Calculated properties

* tetragonal YbRh2Ge2(101) slab (space group I4/mmm), terminated by half a plane of Yb, with Rh beneath: r2SCAN outer atoms move out from slab middle (Yb) -0.30 Å
* monoclinic PbZr3O7(001) slab (space group P2_1/m), O-terminated, with O and Zr beneath, from the bulk band edges: HSE06 electron affinity 1.77 eV
* eta-MgZn2 (space group P63/mmc), (0001) surface, ending in 3 Zn over Mg: r2SCAN work function 4.58 eV
* GaGeTe (space group R-3m), (0001) surface, ending in Te over Ga: r2SCAN+rVV10 surface energy 0.13 J/m2
* rock-salt SrS (space group Fm-3m), native Sr interstitial: r2SCAN+rVV10 with HSE06 band edges (remark: further charges may be stable) unpaired electrons (charge +2) 0.00, unpaired electrons (charge +1) 1
* monoclinic Cu2TiTe3 (space group C2/m), substitutional Mg impurity at the Cu site, 4i site at (0.05, 0, 0.15), under the growth conditions most favorable for the defect: r2SCAN with HSE06 band edges formation energy with Fermi level in mid gap 1.04 eV
* ScTi5N4 (space group C2/m), (001) surface, ending in half a plane of Ti over Ti and N: r2SCAN tensile surface stress averaged over directions -0.4 N/m
* baddeleyite (ZrO2), substitutional Mg impurity at the Zr site next to a substitutional Ca impurity at the Zr site: HSE06 (remark: the host may rearrange around Ca_Zr–Mg_Zr(-1); the host may rearrange around Ca_Zr–Mg_Zr(-2)) transition level above valence band (-1/-2) 1.31 eV, transition level below conduction band (-1/-2) 3.90 eV
* cubic Ge(SeO3)2 (space group Pa-3), substitutional S impurity at the O site: r2SCAN with HSE06 band edges (remark: further charges may be stable) transition level above valence band (+2/+1) 1.30 eV, transition level below conduction band (+2/+1) 3.79 eV, transition level above valence band (+1/0) 1.33 eV, transition level below conduction band (+1/0) 3.76 eV, transition level above valence band (0/-1) 4.66 eV, transition level below conduction band (0/-1) 0.44 eV
* Sr2AlNbO6 (space group Fm-3m), Al vacancy: r2SCAN with HSE06 band edges (remark: further charges may be stable) unpaired electrons (charge +3) 0.00, unpaired electrons (charge +2) 1, unpaired electrons (charge +1) 0.00, unpaired electrons (charge -3) 0.00
* orthorhombic La3BO3N2 (space group Pnma), O vacancy defect, 4c site (0.4, 0.25, 0.42): DD-RSH-CAM (remark: further charges may be stable) transition level above valence band (+2/+1) 2.55 eV, transition level below conduction band (+2/+1) 0.14 eV, transition level above valence band (+1/0) 2.57 eV, transition level below conduction band (+1/0) 0.12 eV
* orthorhombic Sr(OH)2 (space group Pnma), O vacancy defect, Wyckoff 4c, x = 0.37, y = 0.25, z = 0.87, in the chemical potential limit that most favors the defect: r2SCAN with HSE06 band edges (remark: further charges may be stable) formation energy with Fermi level in mid gap 1.30 eV